First-principles data

Within r2SCAN, a (001)-oriented surface of Ge (Cmcm, orthorhombic) (6.6 Å film, hydrogen-capped) (remark: doubtful: the k-points may have missed a band edge, or a crossing of bands) is found to have an electron affinity (EA) of 3.59 eV.

Within PBE, a (112̄0)-oriented surface of ScAlO₃ (R3c, rhombohedral) (5.1 Å film) is found to have an electron affinity (EA) of 2.83 eV.

Within PBEsol+D3(BJ), a sheet of In2SeS (P3m1) (1 layer) (remark: doubtful) is found to have an electron affinity (EA) of 4.66 eV.

A sheet of AlInTeSe was studied in HSE06, where its calculated energy gap equals 2.12 eV.

γ-InSe (R3m, rhombohedral) was studied in PBE+D3(BJ), where its unit-cell parameter a equals 4.033 Å, its c equals 24.86 Å, its crystallographic density Dx equals 5.512 g/cc, its average nearest-neighbor distance equals 2.659 Å and its average interlayer spacing equals 8.288 Å. When InSe (R3m) is measured, a = 4.015 Å (rhombohedral) and the density is 5.59 g/cm³ (rhombohedral).

A (001)-oriented surface of orthorhombic Bi₂Se₃ (Pnma, orthorhombic) (22.9 Å film) was studied in PBE, where its ionization potential (IP) equals 5.38 eV.

Within PBE, InGaNAs (R3m) is found to have a unit-cell parameter a of 3.811 Å and a c of 18.77 Å.

Within LDA, a (110)-oriented surface of CsCl-type LiAg (Pm3̄m, cubic) (6.7 Å film) (remark: doubtful) is found to have a D(E) averaged from about 0.2 eV below to about 0.2 eV above EF of 0.300 states/eV per atom.

A (112̄0)-oriented surface of ordered Cd₀.₄Hg₀.₂Zn₀.₄S (R3m, rhombohedral) (6.0 Å film) was studied in LDA, where its ionization potential (IP) equals 6.16 eV.

Within PBE, YGaO₃ (R3c, rhombohedral) is found to have a crystallographic density Dx of 5.855 g/cc, an average nearest-neighbor distance of 2.021 Å, a unit-cell parameter a of 5.451 Å, a c of 13.66 Å and an average distance from Y to its 6 nearest neighbors of 2.315 Å.

Na3LiInVO6 (P1) was studied in PET-OMAD-S+D3(BJ) (machine-learned potential), where its modulus of rigidity (Hill average) equals 12.87 GPa, its modulus of elasticity (Hill average) equals 35.33 GPa, its largest normal-mode wavenumber at the simulation cell's Brillouin-zone center equals 831.7 cm⁻¹, its VRH Poisson's ratio equals 0.373, its polycrystalline longitudinal elastic wave velocity vl equals 4.343 km/s and its polycrystalline shear wave velocity equals 1.956 km/s.

Within optB86b-vdW, the (001) surface of Nb (Im-3m) (21.5 Å film) (remark: doubtful: it includes the strain energy of another functional's geometry) is found to have a surface energy of 2.62 J m⁻². In experiments on Nb (Im-3m), the mean surface energy is 2.21 J/m² (at melting point, in vacuum, zero creep).

Within HSE06@PBE, CuAu-ordered In₀.₅Ga₀.₅P (P4̄m2, tetragonal) is found to have a calculated energy gap of 1.75 eV. In the lab, In0.5Ga0.5P (phase not stated) shows a band gap of 1.8 eV.

Within PBE, the (11-20) surface of NaInF4 (R-3m) (3.9 Å film) is found to have a calculated energy gap of 4.78 eV.

Within r²SCAN+rVV10, ordered Ga₀.₅Al₁.₅BAs₃ (Cm, monoclinic) is found to have an average electron effective mass of 0.24 mₑ.

Ga2Al3P3As2 (Cm) was studied in PBEsol, where its unit-cell parameter a equals 12.99 Å, its cell length b equals 3.922 Å and its c equals 9.597 Å.